Calculated properties

| crystal | case | functional | remark | result |
|---|---|---|---|---|
| acetic acid adsorbed on bare C54-TiSi2(001) | coverage 0.64 per nm², intact | optB88-vdW | the thin slab distorts; the surface is metastable, as it has a lower form | d_min(O_ads-Ti_surf) 2.18 angstrom |
| benzaldehyde adsorbed on TiN(111), with a full layer of O in the places of the next N | coverage 1.08 × 10¹⁴ cm⁻², molecular state | r2SCAN+rVV10 | an idealized termination; a bond of the surface opens | d_min(O_ads-Ti_surf) 1.91 angstrom; maximum change in C–O bond length upon adsorption 0.095 angstrom; largest C-C bond length change upon adsorption -0.062 angstrom; maximum change in C–H bond length upon adsorption -0.020 angstrom |